double perovskite Ca2CrTaO6 by r2SCAN+U => paramagnetic Curie temperature θ_p -58 K
triclinic HgV2(P2O7)2 (P-1) by r2SCAN+U => paramagnetic Curie temperature θ_p 3.5 K
bloedite-type Na2Fe(SO4)2·4H2O by r2SCAN+U => paramagnetic Curie temperature θ_p -0.26 K
monoclinic RhAs2O6 (C2/m) by DFT-r2SCAN => paramagnetic Curie temperature θ_p -29 K
trigonal Rb2LiCrBr6 (P-3m1) by r2SCAN+U+rVV10 => paramagnetic Curie temperature θ_p -13 K
GeVO4 (I41md) by r2SCAN+U => paramagnetic Curie temperature θ_p -1.9 K
RbFeP2O7 (P21/c) by r2SCAN+U => paramagnetic Curie temperature θ_p -59 K
tetragonal RbBa4F10 (I4/mmm) by DFT-r2SCAN => paramagnetic Curie temperature θ_p 170 K